DFT results

gas-phase reaction AsH2(NEtMe) → AsH3 + MeN=CHMe by CCSD(T)//PBE0-D3(BJ) (remark: not checked against measurements) → enthalpy change of the reaction at 298 K 38.7 kJ/mol
amorphous indium zinc oxide with an atomic In:Zn ratio of 1:3, O atom (neighbours Zn at 1.97 Å (which has 5 O), In at 2.06 Å (3 O), In at 2.28 Å (6 O); 3.36 Å from the defect) at an O vacancy (charge +1; the missing O was bonded to 2 In and 2 Zn; nearest metals In at 1.8 Å, In at 2.3 Å, Zn at 2.5 Å, Zn at 2.9 Å and Zn at 2.9 Å) by LAK on r2SCAN geometries (remark: not checked against measurements; a learned potential made the glass; it may ionize in a larger cell; this form is never the stable one in HSE06) → oxygen-17 isotropic hyperfine coupling (HFC) -48.0 MHz, ¹⁷O hyperfine coupling Axx (smallest-magnitude principal value) -33.9 MHz, principal value of A(¹⁷O) with the second-largest magnitude -34.4 MHz, principal ¹⁷O HFCC (largest in magnitude) -75.7 MHz
solid In2O3 in Ia-3, etch reaction 1/2 In2O3(s) + 3 Hhfac(g) → In(hfac)3(g) + 1.5 H2O(g) by ωB97M-V//r2SCAN+rVV10 (remark: only r2SCAN+rVV10 has a lab check's verdict) → total reaction energy per atom removed -0.27 eV
amorphous SiO2 with 4.1 OH per nm², W(CO)6 adsorbed, 1.45 nm² cell by transition-state theory on rev-vdW-DF2//r2SCAN+rVV10 (remark: not checked against measurements; one patch of a glass that a learned potential made; the slab has a lower form) → Arrhenius activation energy of molecular desorption at 250 °C 0.53 eV, log10(k_des/s⁻¹) for molecular desorption at 150 °C 11.3, log10(k_des/s⁻¹) for molecular desorption at 250 °C 12.5
H-terminated Si(110) (apart from the reaction site), band of the rock of SiH3 bonded to Si (2 modes per cell) at the reacting site after the step Si2H6(g) → Si2H5* + H* (at two bonded surface atoms (bare Ge and bare Ge)), simulation cell of 1.3 nm² by DFT (PBEsol) (remark: not checked against measurements; the product may have lower forms; rough, from few k-points) → IR intensity per cell summed over both in-plane directions 48 km/mol
beta-Si3N4 in P63/m, Au on Si's site, charge 0, spin 1/2, about C1 symmetry, nucleus: N with 2 Si at 1.69 Å and 1 Au at 2.14 Å, with the most spin by HSE06 hybrid DFT (remark: the ground state is unsure) → site-projected net spin of p character (PAW sphere) 0.253 electrons
4H-SiC, Re_Si, at the k site of Si, total magnetic moment 1 μ_B for q = +2 and 2 μ_B for q = +1 by HISS → ΔQ in the one-dimensional configuration coordinate diagram (+2/+1) 0.61 amu^½ Å, maximum ionic displacement between the +2 and +1 charge states 0.06 Å
AlNi in Pm-3m, one C atom captured by the Ni monovacancy, C adjacent to 1 Ni and 4 Al, including the cost of creating the vacancy, diamond as C source, elemental reservoir for the removed Ni by RPBE on rescaled r2SCAN geometries (remark: not checked against measurements) → energy of solution ΔE_sol (ZPE not included) 3.53 eV